Cs2BaF4 [Pbam] by DFT-HSE06 -> calculated minimum vertical gap between the valence and conduction bands 7.36 eV, density 4.31 g/cc, decomposition energy (negative if stable) 28 meV/atom
monoclinic Rb3BAs2 [C2/c] by DFT-HSE06 -> calculated minimum vertical gap between the valence and conduction bands 2.39 eV
orthorhombic CsCdSbTe3 [Cmcm] by DFT-HSE06 -> calculated minimum vertical gap between the valence and conduction bands 0.93 eV
orthorhombic BaAgScTe3 [Cmcm] by HSEsol -> calculated minimum vertical gap between the valence and conduction bands 1.27 eV, density 6.30 g/cc, decomposition energy (negative if stable) 21 meV/atom
Li2Mg5Ni3O10 [P-1] by DFT-r2SCAN -> calculated minimum vertical gap between the valence and conduction bands 0.70 eV
trigonal Rh3SeI7 [P3m1] by DFT-HSE06 -> calculated minimum vertical gap between the valence and conduction bands 1.54 eV
monoclinic Ca2VWO6 [P21/c] by DFT-r2SCAN -> calculated minimum vertical gap between the valence and conduction bands 0.55 eV
monoclinic Na3LaI6 [C2] by DFT-HSE06 -> calculated minimum vertical gap between the valence and conduction bands 4.34 eV